DFT results

When a surface Al atom (bonded to 3 N, and to Cl of the adsorbate; 1.7 Å below the adsorbate-free surface's top heavy atom; one of 2 alike) beside intact adsorbed ZrCl4 on F-covered AlN(0001) (3 F per 4 topmost Al) (adsorption density 1.00 nm⁻²) is calculated with HSE06 ΔSCF on r2SCAN+rVV10 geometries (remark: its lab check passed, but had no case like this; the slab has an unscreened polarization field; the slab's own field lowers the top's lines by roughly 0.55 eV against the substrate's; a bond of the surface opens), the Al 2p3/2 binding energy shift relative to the substrate peak is 0.31 eV. When a Cl–C defect pair (Cl_{O}–C_{O}) in beta-gallium(III) oxide (charge 0, spin 1/2, on the O site with 3 Ga at a mean 1.91 Å and the O site with 4 Ga at a mean 2.01 Å, about Cs symmetry, nucleus: Cl with 3 Ga at 2.21 to 2.49 Å, part of the defect, 2.92 Å from the atom with the most spin) is calculated with DD-PBE0 on HSE06 geometries (remark: this charge is never the stable one), the C_Q(³⁵Cl) is -17.1 MHz and the spin-up minus spin-down electron count in the atom's Voronoi cell is 0.009 electrons. When a Zn atom (bonded to 4 O; 3.53 Å from the defect) (the lower in coupling of 2 such) at an O vacancy (charge 0; the missing O was bonded to 3 In; nearest metals In at 1.9 Å, In at 2.0 Å, In at 2.6 Å, Ga at 2.7 Å and Ga at 3.2 Å) in amorphous phase of In-Ga-Zn-O with 2:1:3 cation stoichiometry is calculated with LAK on r2SCAN geometries (remark: such values missed their lab check; a learned potential made the glass), the ⁶⁷Zn NMR quadrupolar coupling parameter C_Q is 25.6 MHz. When an F atom (bonded to Si of the surface; one of 3 alike) of reacted NF3 (split into N (on Si) and 3 × F (on Si)) on F-covered Si(100)-p(2×1) with all dimers doubly occupied (one F per dimer Si) (adsorption density 0.85 nm⁻²) is calculated with PBEsol ΔSCF on r2SCAN+rVV10 geometries (remark: not checked against measurements; other products may be lower), the F 1s core-electron binding energy shift (ΔCEBE) relative to F bound to N in an isolated NF3 molecule is -1.80 eV. We ran PBEsol ΔSCF on r2SCAN+rVV10 geometries on an O atom (in C4H13N2O3Si; bonded to H and O; accepting an H bond from O, donating an H bond to O) of the adsorbed product of the step O-SiH(NMe2)2* + O3 → O-Si(NMe2)2(OOOH)* (earlier: SiH(NMe2)3 binds at O-H and loses NMe2 as HNMe2) on α-cristobalite SiO2(101) slab with single (Q3) silanols at a coverage of 4.9 nm⁻² (adsorption density 0.61 nm⁻²) (remark: not checked against measurements; the product may have lower forms; less sure, as electrons probably drifted into a level that the hole pulls down) and found that its O 1s core-level shift with respect to O bound to another O in gaseous O3 is -2.03 eV. We ran HSE06 on r2SCAN geometries on an O atom (bonded to 1 In and 2 Ga; 2.60 Å from the defect) at an O vacancy with one H 3.7 Å away (charge -1; as H on metal; the missing O was bonded to 1 In, 1 Ga and 2 Zn; the metals nearest to the vacant site are Zn at 1.6 Å, In at 2.0 Å, In at 2.2 Å, Zn at 2.3 Å and Ga at 3.0 Å) in amorphous phase of In-Ga-Zn-O with 4:2:3 cation stoichiometry (remark: such values missed their lab check; a learned potential made the glass; it may ionize in a larger cell; metals trap two of the electrons, and in HSE06 such forms are almost never as stable as charge +1) and found that its NQCC C_Q for ¹⁷O is 5.35 MHz. When interstitial Si near the interface of Si4O5N2 on Si(001) (1.6 Å into Si from interface 1, 5 Si bonds at q = +2, 4 Si bonds at q = -1) is calculated with HISS (remark: one site in one model; the defect moves or rebonds away from this site; the same calculation in HSE06 missed its lab check), the effective correlation energy U_eff at charge state 0 is 1.11 eV. We ran DFT (r2SCAN) on an O atom (bonded to 3 In and 1 Zn; to 2 In and 1 Zn without the defect; 3.17 Å from the defect) at interstitial H (charge -1; as a hydroxyl; nearest metals Zn at 2.4 Å, Zn at 2.4 Å, Zn at 2.5 Å, In at 2.5 Å and In at 3.1 Å) in amorphous In-Zn-O with In:Zn = 5:1 (remark: not checked against measurements; a learned potential made the glass; metals trap two of the electrons, and in HSE06 such forms are almost never as stable as charge +1; includes a lasting rearrangement of the glass; without the cell's charged background, about 0.2 eV higher per unit of positive charge; with the core hole its sign may differ) and found that its initial-state O 1s binding energy relative to the average for oxygen in the defect-free film is -0.24 eV and its O 1s binding energy shift without final-state effects, relative to the same atom in the absence of the defect is 0.46 eV.